DFT results

With HISS, we obtain for a missing oxygen atom near the interface of o-Hf₀.₅Zr₀.₅O₂(100) on a-SiO₂ (offset 0.7 Å from interface no. 1 toward the interior of the orthorhombic Hf₀.₅Zr₀.₅O₂) (remark: one site in one model; the same calculation in HSE06 missed its lab check) a thermodynamic transition level (+2/+1) with respect to the valence band maximum of orthorhombic Hf₀.₅Zr₀.₅O₂ of 5.05 eV and a thermodynamic transition level (+1/0) with respect to the valence band maximum of orthorhombic Hf₀.₅Zr₀.₅O₂ of 5.59 eV.